Sc6(CN2)3N4 (C2/m) by r2SCAN => density 3.07 g/cm³, energy above competing phases 59 meV/atom, cohesive energy 6.35 eV/atom
BiBO3 (P2_13) by r2SCAN => density 3.94 g/cm³, energy above competing phases 96 meV/atom, cohesive energy 5.29 eV/atom